DFT results

SnPd6Ti (P4/mmm, no. 123) by HSE06 => calculated band gap Eg 0.00 eV
TlAm2F8 (C2/m) by HSE06 => calculated band gap Eg 0.00 eV
InHgSeCl (P3m1, no. 156) by HSE06 => calculated band gap Eg 1.34 eV
NpDy2K2Se6 (C2/m, no. 12) by HSE06 (remark: 4f levels left out) => calculated band gap Eg 2.43 eV